Relaxed structures from a DFT study of CCHCH2CHCCHCHCO adsorbed on Pt(111)

They can include metastable forms and reference structures, such as a clean host or a free molecule. Learned potentials proposed many of the starting structures, and made any amorphous part.

A slab (C8H6OPt76), relaxed in rev-vdW-DF2 with the first 38 atoms held:
91
Lattice="12.1874 0 0 -6.0937 10.5546 0 0 0 25" pbc="T T F"
Pt 0 0 6
Pt 4.811 0.555 6
Pt 9.622 1.111 6
Pt 2.245 1.667 6
Pt 7.056 2.222 6
Pt -0.321 2.777 6
Pt 4.49 3.333 6
Pt 9.301 3.889 6
Pt 1.924 4.444 6
Pt 6.735 5 6
Pt -0.641 5.555 6
Pt 4.169 6.111 6
Pt -3.207 6.666 6
Pt 1.604 7.222 6
Pt 6.414 7.777 6
Pt -0.962 8.333 6
Pt 3.849 8.888 6
Pt -3.528 9.444 6
Pt 1.283 9.999 6
Pt 3.207 0.37 8.283
Pt 8.018 0.926 8.283
Pt 0.641 1.481 8.283
Pt 5.452 2.037 8.283
Pt 10.263 2.592 8.283
Pt 2.886 3.148 8.283
Pt 7.697 3.703 8.283
Pt 0.321 4.259 8.283
Pt 5.132 4.814 8.283
Pt -2.245 5.37 8.283
Pt 2.566 5.925 8.283
Pt 7.377 6.481 8.283
Pt 0 7.036 8.283
Pt 4.811 7.592 8.283
Pt -2.566 8.147 8.283
Pt 2.245 8.703 8.283
Pt -5.132 9.258 8.283
Pt -0.321 9.814 8.283
Pt 4.49 10.369 8.283
Pt -1.294 4.071 10.539
Pt 3.514 4.609 10.524
Pt 0.956 5.75 10.527
Pt 5.772 6.268 10.514
Pt -1.606 6.864 10.526
Pt 3.208 7.403 10.521
Pt -4.172 7.955 10.525
Pt 5.455 9.079 10.542
Pt -1.919 9.637 10.525
Pt 1.603 0.191 10.553
Pt 6.417 0.739 10.569
Pt 11.219 1.29 10.598
Pt 3.793 1.846 10.586
Pt 8.67 2.38 10.612
Pt 1.246 2.944 10.591
Pt 6.09 3.47 10.59
Pt 8.345 5.145 10.561
Pt 0.664 8.556 10.565
Pt 2.9 10.217 10.622
Pt 4.749 0.558 12.821
Pt 1.92 4.482 12.827
Pt 6.696 5.046 12.843
Pt -0.647 5.639 12.815
Pt 4.155 6.075 12.827
Pt -3.226 6.686 12.833
Pt 1.594 7.217 12.831
Pt 6.412 7.719 12.821
Pt -0.978 8.34 12.833
Pt 3.867 8.771 12.82
Pt -3.489 9.398 12.817
Pt 6.924 2.352 12.92
Pt -0.3 2.933 12.89
Pt 4.39 3.345 12.859
Pt 9.246 3.979 12.903
Pt -6.009 10.418 12.857
Pt 9.781 1.018 13.034
Pt 1.233 9.917 12.968
Pt 2.17 1.654 13.078
C 8.01 0.901 13.976
C 10.738 2.414 14.467
C 0.145 0.468 14.846
C 1.388 1.366 14.916
C 9.674 3.354 14.866
C 11.024 1.137 15.027
C 7.566 1.808 14.963
H -2.092 4.244 15.36
H 6.683 1.521 15.547
H -5.808 10.154 15.507
C 8.457 2.837 15.637
H 10.381 0.746 15.826
O 1.893 1.786 15.919
H 7.83 3.704 15.899
H 8.797 2.411 16.606

A slab (C8H6OPt76), relaxed in rev-vdW-DF2 with the first 38 atoms held:
91
Lattice="12.1874 0 0 -6.0937 10.5546 0 0 0 25" pbc="T T F"
Pt 0 0 6
Pt 4.811 0.555 6
Pt 9.622 1.111 6
Pt 2.245 1.667 6
Pt 7.056 2.222 6
Pt -0.321 2.777 6
Pt 4.49 3.333 6
Pt 9.301 3.889 6
Pt 1.924 4.444 6
Pt 6.735 5 6
Pt -0.641 5.555 6
Pt 4.169 6.111 6
Pt -3.207 6.666 6
Pt 1.604 7.222 6
Pt 6.414 7.777 6
Pt -0.962 8.333 6
Pt 3.849 8.888 6
Pt -3.528 9.444 6
Pt 1.283 9.999 6
Pt 3.207 0.37 8.283
Pt 8.018 0.926 8.283
Pt 0.641 1.481 8.283
Pt 5.452 2.037 8.283
Pt 10.263 2.592 8.283
Pt 2.886 3.148 8.283
Pt 7.697 3.703 8.283
Pt 0.321 4.259 8.283
Pt 5.132 4.814 8.283
Pt -2.245 5.37 8.283
Pt 2.566 5.925 8.283
Pt 7.377 6.481 8.283
Pt 0 7.036 8.283
Pt 4.811 7.592 8.283
Pt -2.566 8.147 8.283
Pt 2.245 8.703 8.283
Pt -5.132 9.258 8.283
Pt -0.321 9.814 8.283
Pt 4.49 10.369 8.283
Pt 6.416 0.735 10.529
Pt 11.237 1.315 10.525
Pt 8.667 2.419 10.524
Pt 8.328 5.185 10.514
Pt -4.179 7.967 10.518
Pt 5.453 9.081 10.527
Pt 2.882 10.181 10.528
Pt 1.619 0.214 10.553
Pt 3.838 1.842 10.562
Pt 1.308 2.982 10.618
Pt 6.063 3.509 10.577
Pt -1.262 4.11 10.584
Pt 3.51 4.62 10.592
Pt 0.971 5.71 10.594
Pt 5.734 6.29 10.567
Pt -1.589 6.856 10.556
Pt 3.193 7.386 10.565
Pt 0.65 8.486 10.6
Pt -1.899 9.6 10.555
Pt 4.84 0.527 12.815
Pt 9.629 1.108 12.82
Pt 7.128 2.204 12.839
Pt -0.391 2.736 12.835
Pt 9.287 3.894 12.835
Pt 6.799 5.02 12.837
Pt -3.25 6.671 12.805
Pt 6.424 7.796 12.835
Pt 3.869 8.922 12.811
Pt -3.546 9.419 12.813
Pt 1.301 10.053 12.845
Pt 6.078 10.542 12.83
Pt 4.674 3.325 12.886
Pt -0.724 5.576 12.946
Pt 4.265 6.135 12.93
Pt 1.589 7.329 12.885
Pt 2.217 1.539 12.959
Pt 1.801 4.436 13.02
Pt -1.02 8.374 13.012
C 2.886 3.071 13.992
C 2.154 5.814 14.463
C -0.326 6.37 14.843
C 3.907 3.319 14.937
C 3.553 5.882 14.898
C 1.136 6.712 14.902
C -1.105 7.663 14.898
H 4.313 2.457 15.479
H 3.786 6.798 15.466
C 4.091 4.652 15.626
H -0.663 5.632 15.592
H 1.424 7.484 15.634
H 5.163 4.798 15.836
O -1.657 8.177 15.829
H 3.587 4.596 16.615

A slab (C8H6OPt76), relaxed in rev-vdW-DF2 with the first 38 atoms held:
91
Lattice="12.1874 0 0 -6.0937 10.5546 0 0 0 25" pbc="T T F"
Pt 0 0 6
Pt 4.811 0.555 6
Pt 9.622 1.111 6
Pt 2.245 1.667 6
Pt 7.056 2.222 6
Pt -0.321 2.777 6
Pt 4.49 3.333 6
Pt 9.301 3.889 6
Pt 1.924 4.444 6
Pt 6.735 5 6
Pt -0.641 5.555 6
Pt 4.169 6.111 6
Pt -3.207 6.666 6
Pt 1.604 7.222 6
Pt 6.414 7.777 6
Pt -0.962 8.333 6
Pt 3.849 8.888 6
Pt -3.528 9.444 6
Pt 1.283 9.999 6
Pt 3.207 0.37 8.283
Pt 8.018 0.926 8.283
Pt 0.641 1.481 8.283
Pt 5.452 2.037 8.283
Pt 10.263 2.592 8.283
Pt 2.886 3.148 8.283
Pt 7.697 3.703 8.283
Pt 0.321 4.259 8.283
Pt 5.132 4.814 8.283
Pt -2.245 5.37 8.283
Pt 2.566 5.925 8.283
Pt 7.377 6.481 8.283
Pt 0 7.036 8.283
Pt 4.811 7.592 8.283
Pt -2.566 8.147 8.283
Pt 2.245 8.703 8.283
Pt -5.132 9.258 8.283
Pt -0.321 9.814 8.283
Pt 4.49 10.369 8.283
Pt 6.406 0.739 10.527
Pt 11.247 1.312 10.526
Pt 8.646 2.407 10.515
Pt -1.281 4.079 10.543
Pt 8.314 5.187 10.518
Pt 3.212 7.402 10.538
Pt -4.168 7.978 10.518
Pt 5.478 9.097 10.522
Pt 2.889 10.185 10.525
Pt 1.648 0.215 10.563
Pt 3.842 1.846 10.568
Pt 1.313 2.995 10.631
Pt 6.043 3.517 10.584
Pt 3.493 4.636 10.604
Pt 0.948 5.721 10.613
Pt 5.734 6.301 10.57
Pt -1.593 6.843 10.56
Pt 0.651 8.496 10.56
Pt -1.876 9.575 10.601
Pt 0.025 0.016 12.836
Pt 4.848 0.512 12.832
Pt 9.631 1.12 12.82
Pt 7.091 2.208 12.839
Pt -0.39 2.745 12.83
Pt 9.231 3.856 12.815
Pt 6.773 5.029 12.839
Pt -3.268 6.696 12.8
Pt 1.682 7.401 12.808
Pt 6.445 7.819 12.837
Pt 3.929 8.969 12.805
Pt -3.491 9.423 12.84
Pt 1.31 10.082 12.829
Pt 4.628 3.354 12.904
Pt -0.836 5.484 12.925
Pt 4.265 6.168 12.932
Pt 2.233 1.586 12.954
Pt 1.73 4.566 13.073
Pt -0.902 8.268 13.087
C 2.812 3.161 13.993
C 2.088 6.022 14.482
C 3.826 3.402 14.947
C -0.927 5.967 14.858
C 3.506 5.983 14.895
C 1.258 7.143 14.891
C -0.22 7.294 14.904
H 3.813 6.888 15.446
H 4.221 2.544 15.503
H 1.776 7.878 15.523
C 3.996 4.739 15.634
H -0.588 7.948 15.71
O -1.438 5.362 15.755
H 5.062 4.874 15.877
H 3.461 4.686 16.607

A slab (C8H6OPt76), relaxed in rev-vdW-DF2 with the first 38 atoms held:
91
Lattice="12.1874 0 0 -6.0937 10.5546 0 0 0 25" pbc="T T F"
Pt 0 0 6
Pt 4.811 0.555 6
Pt 9.622 1.111 6
Pt 2.245 1.667 6
Pt 7.056 2.222 6
Pt -0.321 2.777 6
Pt 4.49 3.333 6
Pt 9.301 3.889 6
Pt 1.924 4.444 6
Pt 6.735 5 6
Pt -0.641 5.555 6
Pt 4.169 6.111 6
Pt -3.207 6.666 6
Pt 1.604 7.222 6
Pt 6.414 7.777 6
Pt -0.962 8.333 6
Pt 3.849 8.888 6
Pt -3.528 9.444 6
Pt 1.283 9.999 6
Pt 3.207 0.37 8.283
Pt 8.018 0.926 8.283
Pt 0.641 1.481 8.283
Pt 5.452 2.037 8.283
Pt 10.263 2.592 8.283
Pt 2.886 3.148 8.283
Pt 7.697 3.703 8.283
Pt 0.321 4.259 8.283
Pt 5.132 4.814 8.283
Pt -2.245 5.37 8.283
Pt 2.566 5.925 8.283
Pt 7.377 6.481 8.283
Pt 0 7.036 8.283
Pt 4.811 7.592 8.283
Pt -2.566 8.147 8.283
Pt 2.245 8.703 8.283
Pt -5.132 9.258 8.283
Pt -0.321 9.814 8.283
Pt 4.49 10.369 8.283
Pt 1.619 0.196 10.523
Pt 6.444 0.757 10.529
Pt 3.875 1.873 10.533
Pt -4.15 7.961 10.539
Pt 5.461 9.066 10.515
Pt -1.907 9.643 10.521
Pt 2.906 10.18 10.517
Pt 11.256 1.314 10.55
Pt 8.691 2.43 10.556
Pt 1.288 2.98 10.576
Pt 6.132 3.555 10.576
Pt -1.262 4.09 10.577
Pt 3.517 4.62 10.573
Pt 8.364 5.181 10.589
Pt 0.932 5.746 10.628
Pt 5.802 6.271 10.563
Pt -1.597 6.844 10.59
Pt 3.198 7.383 10.56
Pt 0.661 8.504 10.554
Pt 4.86 0.61 12.829
Pt 9.65 1.034 12.814
Pt 2.313 1.652 12.828
Pt 7.097 2.207 12.838
Pt 4.606 3.342 12.849
Pt 4.265 6.127 12.833
Pt 6.402 7.837 12.819
Pt -0.951 8.472 12.819
Pt 3.887 8.888 12.824
Pt -3.5 9.518 12.833
Pt 1.32 10.018 12.826
Pt -6.048 10.543 12.831
Pt -0.25 2.699 12.917
Pt 9.35 3.731 12.895
Pt 2.076 4.385 12.921
Pt -3.261 6.824 12.868
Pt 1.659 7.3 12.991
Pt 6.847 5.024 13.061
Pt -0.755 5.673 13.056
C 0.996 5.768 14.025
C -1.735 4.293 14.483
C -0.681 3.333 14.878
C 7.603 5.32 14.905
C -3.341 6.221 14.857
C 1.439 4.852 15.006
C -2.037 5.558 15.055
H -1.121 2.451 15.37
H -3.496 7.085 15.519
H 2.322 5.13 15.592
C 0.539 3.823 15.661
H 1.155 2.945 15.911
O 7.083 4.904 15.903
H -1.398 5.954 15.856
H 0.199 4.237 16.635

A slab (C8H6OPt76), relaxed in rev-vdW-DF2 with the first 38 atoms held:
91
Lattice="12.1874 0 0 -6.0937 10.5546 0 0 0 25" pbc="T T F"
Pt 0 0 6
Pt 4.811 0.555 6
Pt 9.622 1.111 6
Pt 2.245 1.667 6
Pt 7.056 2.222 6
Pt -0.321 2.777 6
Pt 4.49 3.333 6
Pt 9.301 3.889 6
Pt 1.924 4.444 6
Pt 6.735 5 6
Pt -0.641 5.555 6
Pt 4.169 6.111 6
Pt -3.207 6.666 6
Pt 1.604 7.222 6
Pt 6.414 7.777 6
Pt -0.962 8.333 6
Pt 3.849 8.888 6
Pt -3.528 9.444 6
Pt 1.283 9.999 6
Pt 3.207 0.37 8.283
Pt 8.018 0.926 8.283
Pt 0.641 1.481 8.283
Pt 5.452 2.037 8.283
Pt 10.263 2.592 8.283
Pt 2.886 3.148 8.283
Pt 7.697 3.703 8.283
Pt 0.321 4.259 8.283
Pt 5.132 4.814 8.283
Pt -2.245 5.37 8.283
Pt 2.566 5.925 8.283
Pt 7.377 6.481 8.283
Pt 0 7.036 8.283
Pt 4.811 7.592 8.283
Pt -2.566 8.147 8.283
Pt 2.245 8.703 8.283
Pt -5.132 9.258 8.283
Pt -0.321 9.814 8.283
Pt 4.49 10.369 8.283
Pt 3.843 1.857 10.533
Pt 3.508 4.616 10.523
Pt 5.763 6.281 10.517
Pt 3.188 7.399 10.525
Pt -4.17 7.951 10.526
Pt 0.649 8.53 10.508
Pt 5.445 9.075 10.523
Pt 1.617 0.163 10.58
Pt 6.434 0.772 10.559
Pt 11.219 1.314 10.574
Pt 8.665 2.448 10.596
Pt 1.251 2.949 10.553
Pt 6.105 3.512 10.559
Pt -1.301 4.075 10.583
Pt 8.358 5.196 10.619
Pt 0.915 5.734 10.574
Pt -1.611 6.84 10.57
Pt -1.928 9.636 10.551
Pt 2.908 10.217 10.561
Pt 4.805 0.582 12.823
Pt 2.256 1.696 12.845
Pt 4.476 3.348 12.842
Pt 1.938 4.446 12.824
Pt 6.66 5.061 12.829
Pt 4.133 6.101 12.825
Pt 1.598 7.204 12.837
Pt 6.346 7.787 12.796
Pt -0.904 8.36 12.78
Pt 3.823 8.831 12.825
Pt 1.261 9.965 12.817
Pt 6.078 10.537 12.833
Pt 9.639 1.003 12.905
Pt -0.277 2.763 12.925
Pt -3.223 6.79 12.915
Pt -3.574 9.506 12.894
Pt 6.995 2.231 12.984
Pt -0.62 5.553 12.979
Pt 9.258 4.056 13.057
C 8.634 2.448 14.052
C -1.551 4.59 14.575
C -3.063 7.45 14.754
C -0.795 3.325 14.87
C 9.378 1.695 14.988
O -3.357 8.655 14.971
H 0.156 3.542 15.386
H 8.851 0.921 15.556
C 10.634 2.236 15.635
C -1.972 5.391 15.716
H 11.319 1.396 15.833
C -2.611 6.592 15.827
H 10.348 2.639 16.632
H -1.671 4.955 16.68
H -2.757 7.009 16.828

A slab (C8H6OPt76), relaxed in rev-vdW-DF2 with the first 38 atoms held:
91
Lattice="12.1874 0 0 -6.0937 10.5546 0 0 0 25" pbc="T T F"
Pt 0 0 6
Pt 4.811 0.555 6
Pt 9.622 1.111 6
Pt 2.245 1.667 6
Pt 7.056 2.222 6
Pt -0.321 2.777 6
Pt 4.49 3.333 6
Pt 9.301 3.889 6
Pt 1.924 4.444 6
Pt 6.735 5 6
Pt -0.641 5.555 6
Pt 4.169 6.111 6
Pt -3.207 6.666 6
Pt 1.604 7.222 6
Pt 6.414 7.777 6
Pt -0.962 8.333 6
Pt 3.849 8.888 6
Pt -3.528 9.444 6
Pt 1.283 9.999 6
Pt 3.207 0.37 8.283
Pt 8.018 0.926 8.283
Pt 0.641 1.481 8.283
Pt 5.452 2.037 8.283
Pt 10.263 2.592 8.283
Pt 2.886 3.148 8.283
Pt 7.697 3.703 8.283
Pt 0.321 4.259 8.283
Pt 5.132 4.814 8.283
Pt -2.245 5.37 8.283
Pt 2.566 5.925 8.283
Pt 7.377 6.481 8.283
Pt 0 7.036 8.283
Pt 4.811 7.592 8.283
Pt -2.566 8.147 8.283
Pt 2.245 8.703 8.283
Pt -5.132 9.258 8.283
Pt -0.321 9.814 8.283
Pt 4.49 10.369 8.283
Pt 3.529 4.628 10.521
Pt 0.966 5.747 10.528
Pt 5.784 6.295 10.517
Pt -1.598 6.849 10.525
Pt 3.221 7.422 10.527
Pt -4.165 7.954 10.525
Pt -1.919 9.628 10.52
Pt 1.605 0.201 10.561
Pt 6.431 0.734 10.553
Pt 11.205 1.283 10.596
Pt 3.821 1.854 10.559
Pt 8.671 2.389 10.591
Pt 1.259 2.949 10.594
Pt 6.104 3.488 10.575
Pt -1.281 4.051 10.569
Pt 8.361 5.147 10.566
Pt 0.668 8.547 10.561
Pt 5.474 9.109 10.581
Pt 2.9 10.214 10.621
Pt 4.795 0.541 12.792
Pt 4.434 3.38 12.844
Pt 1.955 4.491 12.83
Pt 6.715 5.071 12.836
Pt -0.622 5.6 12.815
Pt 4.183 6.11 12.828
Pt -3.208 6.684 12.838
Pt 1.612 7.207 12.832
Pt 6.432 7.766 12.837
Pt -0.972 8.312 12.825
Pt 3.877 8.804 12.838
Pt -3.489 9.396 12.81
Pt 6.93 2.357 12.884
Pt -0.236 2.845 12.887
Pt 9.26 3.978 12.932
Pt -6.015 10.505 12.943
Pt 9.704 1.015 13.022
Pt 2.313 1.658 13.008
Pt 1.223 9.893 12.961
C 7.965 0.878 13.994
C 10.468 2.217 14.464
C 0.385 0.785 14.84
C 1.862 1.102 14.892
C 7.446 1.794 14.937
C -0.367 2.087 14.902
C 9.562 3.284 14.901
H 6.536 1.505 15.475
H -2.116 4.079 15.469
H 0.081 0.035 15.591
H 0.001 2.824 15.633
C 8.294 2.839 15.627
O 2.62 1.046 15.818
H 7.669 3.721 15.835
H 8.596 2.432 16.617
